Simulation summary

| Crystal | Symmetry | Theory | Result |
|---|---|---|---|
| Lu2ScO4Br | Cmcm | DFT (PBE) | calculated density 7.11 g/cm^3; energy above the convex hull of competing phases 17 meV atom⁻¹; cohesion energy 6.55 eV atom⁻¹ |
| Tl2BaHgF6 | No. 146 | DFT (PBEsol) | calculated density 6.81 g/cm^3 |